DFT results

Q: What does r2SCAN on r2SCAN+rVV10 geometries give for a surface O atom (bonded to H and 2 La, and to Zr of the adsorbate; donating an H bond to O; 0.1 Å above the adsorbate-free surface's top heavy atom) beside the adsorbed product of the step O-H* + Zr(NEtMe)4 → O-Zr(NEtMe)3* + HNEtMe on hydroxylated hexagonal La2O3(0001) surface at a coverage of 10.0 OH nm⁻² (coverage 0.83 per nm²) (remark: one of several forms of this termination; the surface is metastable, as it has a lower form; the product may have lower forms)?
A: The Bader atomic charge q(O) in the electronic ground state is -1.35 e.

Q: What does r2SCAN on r2SCAN+rVV10 geometries give for a surface O atom (bonded to 3 Hf; 3.3 Å below the adsorbate-free surface's top heavy atom; one of 2 alike) beside intact adsorbed SiMe3(OMe) on monoclinic HfO2(-111) fluorinated to 18.3 F atoms/nm² (coverage 0.76 per nm²) (remark: the surface is metastable, as it has a lower form; a bond of the surface opens)?
A: The Bader atomic charge q(O) in the electronic ground state is -1.28 e, the O Bader charge (core-hole state, incl. hole charge) is -0.78 e and the initial-state O 1s CLS range over like atoms (max − min) is 0.15 eV.